Relaxed structures from a DFT study of these cases:
- tetrakis(dimethylamido)hafnium adsorbed on a full inhibitor layer of butanethiol (bound by BuSH → C4H9S* + H*; 3.6 per nm²) on bare CoSi2(111), ending in a Si-Co-Si trilayer
- the reaction Hf(NMe2)4 → C8H23HfN4* + H* (by C-H scission; Hf(NMe2)4 = tetrakis(dimethylamido)hafnium) at a full inhibitor layer of butanethiol (bound by BuSH → C4H9S* + H*; 3.6 per nm²) on bare CoSi2(111), ending in a Si-Co-Si trilayer
- the reaction [C4H9S]* + Hf(NMe2)4 → NMe2* + [C4H9S]Hf(NMe2)3 (Hf(NMe2)4 = tetrakis(dimethylamido)hafnium) at a full inhibitor layer of butanethiol (bound by BuSH → C4H9S* + H*; 3.6 per nm²) on bare CoSi2(111), ending in a Si-Co-Si trilayer
- the reaction Hf(NMe2)4 → Hf(NMe2)3* + NMe2* (Hf(NMe2)4 = tetrakis(dimethylamido)hafnium) at a full inhibitor layer of butanethiol (bound by BuSH → C4H9S* + H*; 3.6 per nm²) on bare CoSi2(111), ending in a Si-Co-Si trilayer
- tetrakis(dimethylamido)hafnium adsorbed on a full inhibitor layer of butanethiol (bound by BuSH → C4H9S* + H*; 3.6 per nm²), less one molecule per cell, on bare CoSi2(111), ending in a Si-Co-Si trilayer
- the reaction Hf(NMe2)4 → C8H23HfN4* + H* (by C-H scission; Hf(NMe2)4 = tetrakis(dimethylamido)hafnium) at a full inhibitor layer of butanethiol (bound by BuSH → C4H9S* + H*; 3.6 per nm²), less one molecule per cell, on bare CoSi2(111), ending in a Si-Co-Si trilayer
- the reaction [C4H9S]* + Hf(NMe2)4 → NMe2* + [C4H9S]Hf(NMe2)3 (Hf(NMe2)4 = tetrakis(dimethylamido)hafnium) at a full inhibitor layer of butanethiol (bound by BuSH → C4H9S* + H*; 3.6 per nm²), less one molecule per cell, on bare CoSi2(111), ending in a Si-Co-Si trilayer
- the reaction Hf(NMe2)4 → Hf(NMe2)3* + NMe2* (Hf(NMe2)4 = tetrakis(dimethylamido)hafnium) at a full inhibitor layer of butanethiol (bound by BuSH → C4H9S* + H*; 3.6 per nm²), less one molecule per cell, on bare CoSi2(111), ending in a Si-Co-Si trilayer

They can include metastable forms and reference structures, such as a clean host or a free molecule. Learned potentials proposed many of the starting structures, and made any amorphous part.

A slab (C24Co27H64HfN4S4Si54), relaxed in r2SCAN+rVV10 with the first 27 atoms held:
178
Lattice="11.2586 0 0 -5.6293 9.7502 0 0 0 32.5" pbc="T T F"
Si 0 0 6
Si 3.753 0 6
Si 7.506 0 6
Si -1.876 3.25 6
Si 1.876 3.25 6
Si 5.629 3.25 6
Si -3.753 6.5 6
Si 0 6.5 6
Si 3.753 6.5 6
Co 0 2.167 6.766
Co 3.753 2.167 6.766
Co 7.506 2.167 6.766
Co -1.876 5.417 6.766
Co 1.876 5.417 6.766
Co 5.629 5.417 6.766
Co -3.753 8.667 6.766
Co 0 8.667 6.766
Co 3.753 8.667 6.766
Si 1.876 1.083 7.532
Si 5.629 1.083 7.532
Si 9.382 1.083 7.532
Si 0 4.333 7.532
Si 3.753 4.333 7.532
Si 7.506 4.333 7.532
Si -1.876 7.583 7.532
Si 1.876 7.583 7.532
Si 5.629 7.583 7.532
Si 0.002 2.153 9.021
Si 3.763 2.163 9.025
Si 7.493 2.172 9.027
Si -1.879 5.43 9.033
Si 1.888 5.429 9.023
Si 5.625 5.421 9.025
Si -3.762 8.663 9.023
Si -0.004 8.669 9.036
Si 3.759 8.667 9.019
Co 9.366 1.077 9.843
Co 0.011 4.332 9.812
Co 1.892 1.07 9.854
Co 5.633 1.08 9.892
Co 3.756 4.333 9.864
Co 7.503 4.346 9.864
Co -1.897 7.593 9.886
Co 1.896 7.594 9.864
Co 5.627 7.578 9.881
Si -0.004 0.006 10.61
Si 1.878 3.238 10.596
Si -1.872 3.253 10.585
Si 5.635 3.251 10.631
Si 0.001 6.507 10.588
Si 3.752 6.494 10.645
Si 3.762 0.002 10.668
Si 7.5 6.507 10.666
Si 1.875 9.747 10.661
Si 0.033 4.335 12.035
Si 1.881 1.058 12.094
Si 9.349 1.113 12.075
Si 3.722 4.333 12.112
Si 7.553 4.363 12.115
Si 1.908 7.601 12.126
Si 5.604 7.593 12.135
Si 5.645 1.078 12.155
Si -1.907 7.589 12.158
Co -1.841 3.266 12.939
Co 0.013 6.496 12.892
Co -0.021 0.036 12.966
Co 1.874 3.223 13.006
Co 5.657 3.264 13.033
Co 3.781 0.049 13.11
Co 3.748 6.445 13.076
Co 7.461 6.51 13.092
Co 1.896 9.743 13.091
Si -0.018 2.179 13.429
Si 5.625 5.388 13.427
Si 3.771 2.223 13.471
Si 7.536 2.244 13.53
Si -1.797 5.401 13.523
Si 1.819 5.395 13.471
Si 0.02 8.6 13.469
Si -3.822 8.685 13.546
Si 3.777 8.677 13.508
H -0.094 0.75 14.384
H -1.255 2.966 14.37
H 1.171 2.966 14.389
H 5.007 2.965 14.444
S 7.812 0.844 15.211
S -2.967 6.1 15.23
S 4.012 7.313 15.205
S -2.543 9.281 15.238
H 1.695 1.489 15.534
H 1.63 7.379 15.58
H 5.541 1.357 15.842
H 6.948 4.131 15.773
C 2.128 0.755 16.208
C 7.793 4.641 16.242
H 2.42 5.066 16.214
C 2.497 7.217 16.225
C 6.344 0.788 16.315
H 8.645 3.958 16.253
H -0.127 5.016 16.353
H -5.303 9.363 16.359
H 0.399 9.492 16.37
H -0.291 6.737 16.633
H -0.994 1.918 16.683
H 2.862 1.276 16.833
H 6.279 6.785 16.867
H 2.572 8.043 16.935
C 1.072 0.041 17.04
H 0.488 2.835 16.962
C 2.439 5.881 16.951
C -0.1 5.784 17.131
H 5.346 5.381 17.309
C -0.255 2.193 17.443
H 3.353 5.754 17.537
H 7.112 2.355 17.558
C 7.445 5.162 17.632
C 6.184 6.009 17.632
H -4.098 8.951 17.568
C 6.717 1.342 17.683
H 8.627 0.361 17.848
H -0.928 5.601 17.818
C 1.226 5.763 17.871
H -2.975 5.751 18.02
C 0.385 0.955 18.055
H -2.146 8.027 18.148
H -0.762 2.797 18.2
H -1.571 9.698 18.189
H 5.806 1.436 18.286
H 7.327 4.31 18.313
H 4.443 3.249 18.428
H 1.311 4.827 18.436
H -0.44 8.362 18.445
C 7.727 0.5 18.456
H 10.88 0.366 18.576
H 1.256 6.569 18.616
H 1.675 9.253 18.625
C -1.459 8.718 18.66
H 1.106 1.246 18.829
H 2.891 2.504 18.85
H 4.962 7.257 18.92
C 5.878 6.662 18.971
C 3.721 3.098 19.249
H 6.687 7.336 19.272
H 3.317 4.089 19.506
H 8.553 2.113 19.648
C 8.1 1.127 19.791
H 5.752 5.92 19.764
N -1.716 8.795 20.079
H 8.814 0.511 20.342
H 6.156 3.506 20.256
H -2.361 6.786 20.294
H 7.215 1.26 20.417
N 4.322 2.457 20.4
H -0.626 7.038 20.548
C -1.62 7.49 20.703
H 0.08 2.284 20.761
H 5.566 9.547 20.844
C 5.353 3.291 20.979
Hf 3.564 0.73 21.188
H 4.948 4.26 21.308
H 1.528 3.074 21.417
N 1.57 0.976 21.506
C 0.847 2.229 21.551
H -4.384 8.651 21.624
C -4.945 9.589 21.651
H 5.803 2.804 21.847
H -1.786 7.558 21.782
H 0.471 9.43 21.976
H 0.329 2.363 22.513
H -5.493 9.625 22.605
N 4.427 0.446 22.999
C 0.138 9.642 22.999
H 6.499 0.58 23.449
H 0.189 8.696 23.56
C 3.93 0.677 24.336
H 2.918 1.082 24.299
H 4.563 1.391 24.884
H -1.724 9.499 24.927

A slab (C24Co27H64HfN4S4Si54), relaxed in r2SCAN+rVV10 with the first 27 atoms held:
178
Lattice="11.2586 0 0 -5.6293 9.7502 0 0 0 32.5" pbc="T T F"
Si 0 0 6
Si 3.753 0 6
Si 7.506 0 6
Si -1.876 3.25 6
Si 1.876 3.25 6
Si 5.629 3.25 6
Si -3.753 6.5 6
Si 0 6.5 6
Si 3.753 6.5 6
Co 0 2.167 6.766
Co 3.753 2.167 6.766
Co 7.506 2.167 6.766
Co -1.876 5.417 6.766
Co 1.876 5.417 6.766
Co 5.629 5.417 6.766
Co -3.753 8.667 6.766
Co 0 8.667 6.766
Co 3.753 8.667 6.766
Si 1.876 1.083 7.532
Si 5.629 1.083 7.532
Si 9.382 1.083 7.532
Si 0 4.333 7.532
Si 3.753 4.333 7.532
Si 7.506 4.333 7.532
Si -1.876 7.583 7.532
Si 1.876 7.583 7.532
Si 5.629 7.583 7.532
Si 0.005 2.154 9.023
Si 3.765 2.161 9.035
Si 7.495 2.171 9.03
Si -1.871 5.44 9.026
Si 1.884 5.429 9.028
Si 5.629 5.419 9.031
Si -3.759 8.665 9.026
Si -0.004 8.664 9.038
Si 3.757 8.667 9.023
Co 9.367 1.077 9.844
Co 0.002 4.336 9.81
Co 7.52 4.351 9.843
Co 1.897 1.072 9.854
Co 5.631 1.072 9.885
Co 3.753 4.331 9.857
Co -1.896 7.596 9.89
Co 1.895 7.594 9.868
Co 5.624 7.578 9.877
Si 0.005 0.01 10.608
Si 1.875 3.243 10.594
Si -1.87 3.253 10.591
Si 5.638 3.254 10.606
Si 0.001 6.505 10.6
Si 3.75 6.483 10.649
Si 3.76 0.008 10.684
Si -3.756 6.506 10.659
Si 1.872 9.749 10.667
Si 0.014 4.342 12.037
Si 1.918 1.085 12.111
Si 9.361 1.113 12.076
Si 3.731 4.287 12.13
Si 7.576 4.366 12.091
Si 1.902 7.597 12.132
Si 5.607 7.599 12.126
Si 5.624 1.082 12.155
Si -1.911 7.59 12.162
Co 1.844 3.245 12.941
Co 5.687 3.265 12.935
Co -0.003 6.499 12.912
Co -0.007 0.045 12.951
Co -1.853 3.261 12.967
Co 3.781 0.052 13.105
Co 3.746 6.447 13.061
Co 7.458 6.509 13.082
Co 1.896 9.747 13.101
Si -0.009 2.188 13.435
Si 5.618 5.374 13.368
Si 7.534 2.236 13.517
Si -1.81 5.395 13.547
Si 1.814 5.4 13.462
Si 0.009 8.602 13.466
Si -3.817 8.688 13.526
Si 3.796 8.678 13.492
Si 3.775 2.283 13.667
H -0.068 0.753 14.373
H 1.211 2.928 14.368
H -1.244 2.96 14.385
H 6.136 2.955 14.377
S 7.786 0.821 15.223
H 3.773 2.414 15.167
S -3.042 6.122 15.222
S 4.075 7.303 15.192
S -2.577 9.251 15.248
H 1.712 7.532 15.548
H 5.447 1.21 15.646
H 1.744 1.51 15.655
H 7.928 3.783 15.812
H 6.457 4.734 16.108
C 6.24 0.717 16.207
C 7.547 4.725 16.212
C 2.564 7.354 16.208
C 2.087 0.68 16.27
H 2.246 5.235 16.311
H 0.356 9.406 16.274
H 5.845 9.368 16.267
H -0.338 5.681 16.613
H 10.084 1.814 16.711
H -0.11 7.397 16.84
H 2.686 8.215 16.871
H 2.814 1.068 16.988
H 0.277 2.773 16.959
C 2.41 6.073 17.001
C -4.68 9.726 16.996
H 3.834 3.008 17.445
C -0.088 6.438 17.36
C -0.426 2.097 17.456
H 6.695 2.38 17.477
H 3.346 5.861 17.531
H -4.285 8.839 17.497
C 6.41 1.328 17.587
C 7.962 4.931 17.665
H -3.2 7.068 17.696
H -2.212 4.819 17.752
H 8.385 0.567 17.966
C 0.261 0.864 18.035
C 1.261 6.151 18.001
H 6.466 6.438 18.012
H 5.426 1.32 18.076
H -0.881 6.461 18.109
H -0.933 2.67 18.239
H 2.102 2.982 18.156
C 7.529 6.278 18.235
C 3.155 3.191 18.273
H 7.526 4.122 18.263
C 7.417 0.607 18.476
H 5.31 4.683 18.533
H 1.201 5.191 18.531
H 10.774 0.254 18.562
H 1.458 9.318 18.602
H 0.995 1.164 18.795
H 1.488 6.913 18.757
N 3.559 3.849 19.356
C 4.983 4.149 19.43
H 5.571 3.231 19.525
H 7.942 2.293 19.739
C -3.474 6.425 19.728
C 7.59 1.262 19.84
H 3.167 8.138 19.829
H -1.078 4.322 19.93
H -2.403 6.438 19.942
H 4.405 6.887 19.959
H -3.897 7.356 20.113
H 5.199 4.771 20.304
H 7.353 5.597 20.298
H 6.645 1.284 20.392
H -0.152 5.739 20.431
H 8.318 0.726 20.454
C 3.678 7.466 20.534
H -0.37 2.084 20.744
C -0.481 4.747 20.75
N 0.65 3.903 21.079
Hf 2.561 4.586 21.052
N 2.74 6.597 21.217
H 4.235 8.097 21.243
H 1.166 8.016 21.305
H 3.455 1.894 21.536
C 0.213 2.594 21.524
H -1.156 4.877 21.611
H 1.067 1.958 21.77
C 1.753 7.355 21.961
H 4.953 2.09 22.45
H -0.423 2.662 22.419
C 3.874 2.308 22.462
H 1.052 6.688 22.474
N 3.623 3.732 22.555
H 2.224 7.988 22.727
H 3.434 1.752 23.303
H 5.334 4.172 23.715
C 4.243 4.319 23.721
H 4.048 5.392 23.755
H 3.863 3.873 24.652

A slab (C24Co27H64HfN4S4Si54, net moment 0.9 μB), relaxed in r2SCAN+rVV10 with the first 27 atoms held:
178
Lattice="11.2586 0 0 -5.6293 9.7502 0 0 0 32.5" pbc="T T F"
Si 0 0 6
Si 3.753 0 6
Si 7.506 0 6
Si -1.876 3.25 6
Si 1.876 3.25 6
Si 5.629 3.25 6
Si -3.753 6.5 6
Si 0 6.5 6
Si 3.753 6.5 6
Co 0 2.167 6.766
Co 3.753 2.167 6.766
Co 7.506 2.167 6.766
Co -1.876 5.417 6.766
Co 1.876 5.417 6.766
Co 5.629 5.417 6.766
Co -3.753 8.667 6.766
Co 0 8.667 6.766
Co 3.753 8.667 6.766
Si 1.876 1.083 7.532
Si 5.629 1.083 7.532
Si 9.382 1.083 7.532
Si 0 4.333 7.532
Si 3.753 4.333 7.532
Si 7.506 4.333 7.532
Si -1.876 7.583 7.532
Si 1.876 7.583 7.532
Si 5.629 7.583 7.532
Si 0.005 2.154 9.023
Si 3.766 2.161 9.035
Si 7.495 2.171 9.03
Si -1.87 5.44 9.027
Si 1.885 5.429 9.029
Si 5.63 5.42 9.031
Si -3.759 8.665 9.027
Si -0.004 8.665 9.039
Si 3.757 8.667 9.023
Co 9.367 1.077 9.844
Co 0.002 4.336 9.809
Co 7.521 4.352 9.843
Co 1.897 1.072 9.854
Co 5.633 1.072 9.885
Co 3.754 4.331 9.856
Co -1.895 7.597 9.889
Co 1.896 7.595 9.867
Co 5.625 7.579 9.876
Si 0.005 0.01 10.609
Si 1.876 3.243 10.594
Si -1.869 3.253 10.592
Si 5.64 3.255 10.606
Si 0.002 6.505 10.599
Si 3.761 0.008 10.685
Si -3.756 6.507 10.661
Si 3.751 6.483 10.651
Si 1.873 9.749 10.669
Si 0.015 4.342 12.036
Si 1.919 1.085 12.112
Si 9.361 1.113 12.077
Si 3.733 4.286 12.131
Si 7.578 4.366 12.092
Si 1.903 7.598 12.132
Si 5.608 7.6 12.127
Si 5.626 1.082 12.156
Si -1.91 7.591 12.163
Co 1.844 3.245 12.938
Co 5.69 3.265 12.934
Co -0.002 6.499 12.909
Co -0.007 0.045 12.951
Co -1.851 3.261 12.965
Co 3.782 0.052 13.103
Co 3.748 6.446 13.059
Co 7.459 6.51 13.081
Co 1.896 9.746 13.101
Si -0.008 2.188 13.437
Si 5.62 5.374 13.37
Si 7.535 2.236 13.522
Si -1.808 5.395 13.549
Si 1.815 5.401 13.461
Si 0.01 8.601 13.47
Si -3.817 8.69 13.532
Si 3.796 8.677 13.499
Si 3.777 2.283 13.668
H -0.067 0.752 14.373
H 1.212 2.931 14.366
H -1.244 2.962 14.384
H 6.135 2.956 14.378
S 7.792 0.822 15.224
H 3.773 2.416 15.165
S -3.035 6.126 15.22
S 4.085 7.297 15.19
S -2.578 9.26 15.25
H 1.733 1.515 15.645
H 1.726 7.527 15.569
H 5.458 1.225 15.669
H 7.916 3.791 15.814
H 6.457 4.759 16.123
C 6.253 0.722 16.221
C 7.548 4.737 16.217
C 2.582 7.331 16.22
C 2.087 0.696 16.268
H 2.247 5.211 16.292
H -5.407 9.374 16.282
H 0.363 9.412 16.282
H -0.329 5.693 16.615
H 10.12 1.85 16.712
H -0.078 7.403 16.878
H 2.714 8.18 16.896
H 2.816 1.099 16.974
H 0.319 2.797 16.995
C 2.426 6.037 16.993
C -4.67 9.738 17.005
C -0.064 6.431 17.376
C -0.398 2.12 17.47
H 6.728 2.375 17.499
H 3.361 5.804 17.514
H -4.268 8.855 17.508
C 6.44 1.324 17.603
H 3.891 3.023 17.562
H -2.197 4.817 17.746
C 7.978 4.94 17.666
H -3.17 7.077 17.696
H 8.414 0.546 17.959
C 0.274 0.878 18.046
C 1.284 6.113 18.002
H 6.494 6.454 18.027
H 5.461 1.319 18.1
H -0.852 6.448 18.131
C 7.559 6.29 18.239
H -0.912 2.686 18.253
H 2.164 2.959 18.28
H 7.537 4.135 18.266
C 3.219 3.153 18.405
C 7.451 0.591 18.478
H 1.22 5.147 18.519
H 10.78 0.271 18.566
H 1.486 9.304 18.603
H 5.36 4.714 18.671
H 1.007 1.168 18.809
H 1.529 6.859 18.769
N 3.617 3.853 19.493
H 5.64 3.241 19.626
C 5.04 4.154 19.556
H 7.998 2.268 19.743
C -3.429 6.434 19.73
C 7.642 1.239 19.843
H 3.196 8.134 19.77
H -2.357 6.439 19.935
H 4.442 6.889 19.898
H -1.003 4.347 19.967
H -3.842 7.369 20.117
H 7.394 5.611 20.303
H 8.373 0.695 20.446
H 6.703 1.264 20.405
H 5.266 4.761 20.44
H -0.099 5.776 20.478
C 3.732 7.483 20.478
H -0.279 2.117 20.806
C -0.423 4.781 20.795
N 0.711 3.953 21.143
Hf 2.635 4.615 21.148
H 4.31 8.137 21.148
N 2.824 6.634 21.217
H 1.25 8.051 21.34
C 0.289 2.641 21.589
H -1.113 4.906 21.644
H 3.599 1.932 21.739
H 1.15 2.018 21.845
C 1.867 7.405 21.985
H -0.356 2.701 22.479
H 1.185 6.745 22.536
H 5.051 2.211 22.704
C 3.965 2.386 22.667
N 3.653 3.8 22.71
H 2.362 8.054 22.722
H 3.515 1.837 23.507
H 5.299 4.337 23.925
C 4.203 4.437 23.885
H 3.964 5.503 23.889
H 3.806 3.996 24.811

A slab (C14Co27H37NS3Si54), relaxed in r2SCAN+rVV10 with the first 27 atoms held:
136
Lattice="11.2586 0 0 -5.6293 9.7502 0 0 0 32.5" pbc="T T F"
Si 0 0 6
Si 3.753 0 6
Si 7.506 0 6
Si -1.876 3.25 6
Si 1.876 3.25 6
Si 5.629 3.25 6
Si -3.753 6.5 6
Si 0 6.5 6
Si 3.753 6.5 6
Co 0 2.167 6.766
Co 3.753 2.167 6.766
Co 7.506 2.167 6.766
Co -1.876 5.417 6.766
Co 1.876 5.417 6.766
Co 5.629 5.417 6.766
Co -3.753 8.667 6.766
Co 0 8.667 6.766
Co 3.753 8.667 6.766
Si 1.876 1.083 7.532
Si 5.629 1.083 7.532
Si 9.382 1.083 7.532
Si 0 4.333 7.532
Si 3.753 4.333 7.532
Si 7.506 4.333 7.532
Si -1.876 7.583 7.532
Si 1.876 7.583 7.532
Si 5.629 7.583 7.532
Si -0.01 2.156 9.018
Si 3.772 2.168 9.044
Si 7.511 2.185 9.03
Si -1.876 5.417 9.024
Si 1.893 5.428 9.04
Si 5.631 5.423 9.036
Si -3.761 8.666 9.027
Si 0.009 8.669 9.039
Si 3.767 8.673 9.029
Co 1.876 1.086 9.826
Co 0.001 4.325 9.817
Co -1.887 7.574 9.836
Co 5.656 1.085 9.868
Co 9.369 1.083 9.866
Co 3.764 4.33 9.867
Co 7.513 4.347 9.872
Co 1.905 7.601 9.873
Co 5.63 7.585 9.88
Si 0.003 0.012 10.625
Si 3.758 0.004 10.583
Si 1.885 3.246 10.603
Si 5.637 3.246 10.645
Si -1.871 3.255 10.619
Si 0.007 6.502 10.568
Si 7.509 0.001 10.687
Si -3.749 6.51 10.654
Si 3.76 6.486 10.668
Si 0.017 4.331 12.049
Si 1.909 1.108 12.082
Si 5.656 1.078 12.149
Si 9.36 1.117 12.108
Si 7.576 4.369 12.13
Si -1.875 7.572 12.098
Si 1.906 7.616 12.15
Si 5.635 7.619 12.142
Si 3.747 4.262 12.153
Co 3.769 0.014 12.882
Co 0.021 6.495 12.86
Co -0.009 0.044 12.992
Co 1.851 3.238 12.952
Co 5.659 3.243 13.004
Co -1.851 3.278 13.013
Co 3.771 6.446 13.046
Co -3.773 6.544 13.08
Co 1.901 9.742 13.125
Si 1.83 5.399 13.423
Si 5.648 5.382 13.389
Si 0.001 2.185 13.489
Si -0.057 8.627 13.505
Si 3.796 8.661 13.539
Si -3.723 8.756 13.453
Si 7.533 2.232 13.58
Si -1.79 5.435 13.563
Si 3.752 2.138 13.738
H -0.025 0.739 14.421
H 1.22 2.902 14.394
H 6.141 2.942 14.443
H -1.23 2.957 14.426
S -2.912 6.422 15.199
S 4.03 7.236 15.224
S 7.853 0.804 15.251
N 3.612 2.219 15.491
H 4.133 4.253 15.548
H 2.99 0.246 15.825
H 5.523 1.159 15.776
H 1.757 7.795 15.8
H 7.704 4.196 15.851
H 2.072 6.072 15.924
C 3.622 3.504 16.156
H 6.425 5.386 16.177
C 2.472 7.057 16.171
C 6.374 0.771 16.337
C 2.886 1.238 16.268
H 1.811 1.476 16.339
C 7.498 5.188 16.258
H 2.599 3.864 16.352
H 0.553 9.469 16.57
H 4.139 3.433 17.123
H 3.281 1.208 17.293
H 6.89 2.61 17.307
H 0.457 5.413 17.294
C 6.622 1.588 17.596
C 7.968 5.333 17.696
C 2.726 7.179 17.661
H -2.214 5.136 17.754
H -3.109 7.478 17.752
H 3.152 8.16 17.884
H 8.607 0.847 17.96
H 3.473 6.434 17.96
H 5.669 1.663 18.137
H 6.574 6.879 18.228
H 0.703 7.717 18.193
H 7.475 4.551 18.285
C 0.84 5.571 18.305
C -3.608 6.688 18.32
C 7.683 1.01 18.525
H 1.581 4.793 18.507
C 1.446 6.961 18.473
H 7.35 0.024 18.866
H 0.007 5.423 18.996
H 8.412 2.847 19.419
H 1.676 7.134 19.529
C 7.972 1.897 19.728
C -3.186 6.758 19.781
H -2.109 6.601 19.882
H -3.422 7.728 20.221
H 7.058 2.119 20.285
H 8.671 1.418 20.416
H 7.572 5.989 20.375

A molecule (C10H27HfN3S), relaxed in r2SCAN+rVV10:
42
C10H27HfN3S
C -4.34 -0.64 -2.025
C -2.893 -0.376 -1.636
C -2.086 0.239 -2.768
C -0.643 0.554 -2.4
S 0.373 -0.956 -2.093
H -4.848 0.284 -2.313
H -4.397 -1.326 -2.873
H -4.902 -1.085 -1.201
H -2.412 -1.308 -1.328
H -2.852 0.291 -0.767
H -2.094 -0.43 -3.635
H -2.564 1.174 -3.087
H -0.636 1.214 -1.518
H -0.152 1.105 -3.203
Hf 0.935 -0.194 0.159
C -1.46 -1.325 1.508
N -0.692 -0.105 1.353
C -1.247 0.99 2.117
H -2.506 -1.191 1.198
H -1.041 -2.13 0.894
H -1.464 -1.671 2.552
H -1.289 0.754 3.19
H -2.273 1.224 1.797
H -0.641 1.888 1.99
C 2.046 -2.43 2.123
N 2.191 -1.532 1.001
C 3.537 -1.549 0.457
H 1.034 -2.38 2.527
H 2.745 -2.177 2.934
H 2.247 -3.471 1.835
H 3.626 -0.849 -0.382
H 4.285 -1.261 1.21
H 3.808 -2.544 0.079
C 2.032 2.596 -0.894
N 1.824 1.628 0.159
C 2.484 2.02 1.391
H 1.569 2.263 -1.824
H 1.606 3.576 -0.634
H 3.103 2.75 -1.093
H 2.339 1.263 2.169
H 3.567 2.15 1.252
H 2.085 2.969 1.778

A slab (C20Co27H54HfN4S3Si54), relaxed in r2SCAN+rVV10 with the first 27 atoms held:
163
Lattice="11.2586 0 0 -5.6293 9.7502 0 0 0 30" pbc="T T F"
Si 0 0 6
Si 3.753 0 6
Si 7.506 0 6
Si -1.876 3.25 6
Si 1.876 3.25 6
Si 5.629 3.25 6
Si -3.753 6.5 6
Si 0 6.5 6
Si 3.753 6.5 6
Co 0 2.167 6.766
Co 3.753 2.167 6.766
Co 7.506 2.167 6.766
Co -1.876 5.417 6.766
Co 1.876 5.417 6.766
Co 5.629 5.417 6.766
Co -3.753 8.667 6.766
Co 0 8.667 6.766
Co 3.753 8.667 6.766
Si 1.876 1.083 7.532
Si 5.629 1.083 7.532
Si 9.382 1.083 7.532
Si 0 4.333 7.532
Si 3.753 4.333 7.532
Si 7.506 4.333 7.532
Si -1.876 7.583 7.532
Si 1.876 7.583 7.532
Si 5.629 7.583 7.532
Si 7.489 2.149 9.026
Si 0.004 2.16 9.03
Si 3.757 2.167 9.033
Si -1.861 5.428 9.03
Si 1.872 5.431 9.027
Si 5.615 5.415 9.037
Si -3.76 8.674 9.039
Si 0.016 8.667 9.024
Si 3.735 8.684 9.024
Co 0.008 4.331 9.841
Co 7.513 4.319 9.812
Co -1.869 7.606 9.848
Co 1.894 1.08 9.875
Co 5.628 1.063 9.882
Co 9.364 1.085 9.862
Co 3.739 4.337 9.858
Co 1.891 7.594 9.881
Co 5.603 7.593 9.853
Si -3.752 6.497 10.546
Si -0.004 0.011 10.627
Si 1.875 3.248 10.643
Si 5.627 3.249 10.607
Si -1.874 3.256 10.613
Si 0.002 6.505 10.623
Si 3.761 0 10.684
Si 3.744 6.487 10.664
Si 1.872 9.749 10.684
Si 1.909 1.063 12.135
Si 9.332 1.134 12.109
Si -0.011 4.348 12.085
Si 3.737 4.337 12.132
Si 7.533 4.348 12.066
Si -1.894 7.599 12.117
Si 5.572 7.59 12.114
Si 5.63 1.077 12.158
Si 1.908 7.595 12.151
Co 7.474 6.513 12.824
Co 5.634 3.249 12.906
Co -0.015 0.048 12.97
Co 1.859 3.232 13.039
Co -1.877 3.28 12.998
Co 0 6.49 12.956
Co 3.773 0.007 13.139
Co 7.512 0.003 13.113
Co 3.753 6.452 13.083
Si -0.031 2.186 13.477
Si 3.803 2.226 13.534
Si 1.831 5.398 13.507
Si 5.708 5.362 13.49
Si -1.92 5.478 13.51
Si -3.843 8.601 13.533
Si 0.018 8.597 13.486
Si 3.778 8.688 13.518
Si 7.472 2.291 13.602
H -0.063 0.731 14.406
H -1.258 2.932 14.416
H 1.176 2.934 14.433
S 4.069 7.329 15.197
S -2.55 9.075 15.234
S 7.735 0.847 15.251
H 5.392 1.205 15.618
H 1.839 1.358 15.592
H 1.705 7.431 15.649
C 6.176 0.737 16.219
C 2.252 0.6 16.255
H -2.382 5.053 16.313
H 2.464 5.138 16.33
H 6.916 6.664 16.266
C 2.593 7.283 16.269
H 0.32 9.419 16.305
H 7.621 3.846 16.536
H -5.258 9.36 16.528
H -0.056 5.11 16.657
H 5.812 5.35 16.684
H 3.052 1.066 16.842
H -0.119 6.859 16.766
H -0.797 1.941 16.888
H 2.7 8.134 16.948
H 0.74 2.802 16.992
C 2.555 5.973 17.038
C 8.288 4.53 17.082
C 6.501 6.097 17.111
C -4.438 9.732 17.153
C 0.04 5.949 17.35
H 6.472 2.458 17.483
C 6.302 1.382 17.588
C 0.019 2.214 17.565
H 3.508 5.836 17.558
H 8.973 3.93 17.685
H 5.91 6.79 17.72
H -4.02 8.865 17.672
N 7.542 5.459 17.899
H -1.869 8.182 17.946
H 8.358 0.892 17.993
C 1.398 5.928 18.034
H 5.329 1.272 18.085
H -0.775 5.89 18.073
C 0.657 0.977 18.183
H -0.392 2.869 18.337
C 7.381 0.771 18.474
H 1.491 5.017 18.637
H 1.577 9.442 18.557
H 1.486 6.768 18.734
H -0.076 0.461 18.811
H 1.475 1.275 18.851
C -1.64 8.509 18.961
H -0.544 8.472 19.086
H -1.936 9.567 19.057
H 7.608 2.474 19.799
H 4.06 5.875 19.761
Hf 7.716 6.061 19.833
C 7.411 1.399 19.858
N -2.313 7.686 19.934
H -0.944 4.716 20.004
H 5.326 4.659 19.995
H 4.555 8.239 20.32
H 6.453 1.265 20.371
C 4.891 5.576 20.42
H 8.186 0.95 20.483
N 5.893 6.617 20.533
H -1.308 3.122 20.684
C -1.391 4.206 20.865
C 5.34 7.865 20.999
N 8.494 4.621 21.056
H 6.119 8.627 21.061
C -1.977 8.091 21.288
H 4.458 5.309 21.395
H -0.895 8.02 21.48
H -2.279 9.13 21.488
H -0.766 4.44 21.742
H -2.482 7.456 22.025
H 4.88 7.763 21.994
H 7.92 2.926 22.187
C 7.913 4.025 22.237
H 6.877 4.348 22.36
H 8.464 4.31 23.148
